With DFT (r2SCAN), we obtain for the (110) surface of HfOs in Pm-3m a surface energy per unit area of 2.84 J/m2.
With Boltzmann equation in r2SCAN+U, we obtain for MoO7P2 in C2, monoclinic a wave-like tunneling fraction of the lattice thermal conductivity at 300 K from the Boltzmann transport equation with r2SCAN+U of 3.02 % and an average phonon linewidth-to-frequency ratio at 300 K from the Boltzmann transport equation with r2SCAN+U of 1.67 %.
Calculations on the (401) surface plane of Ho5Sb2Tl2 in Cmce, orthorhombic with DFT (r2SCAN) yield a surface energy per unit area of 1.04 J/m2.
With r2SCAN+U, we obtain for MgO10P2Ti2 in P21/c, monoclinic a net spin moment of 0.00 Bohr magnetons per atom.